Computed values

PBE gives tetragonal Ni3Cu in I4/mmm (-3% uniaxial strain parallel to [110]) an a-axis length of 3.493 Å, a length of lattice vector c of 7.201 Å, a ρ of 9.059 g/cm3, a mean nearest-neighbour distance of 2.434 Å, a shortest bond length from Ni to its first coordination sphere of 2.434 Å and a distance from Ni to its farthest first-shell neighbor of 2.508 Å.

PBEsol gives trigonal Cr3Ta3C4 in P-3m1 (under 5 GPa pressure) an a-axis length of 3.014 Å, a length of lattice vector c of 14.15 Å, a ρ of 11.14 g/cm3 and a mean nearest-neighbour distance of 2.050 Å.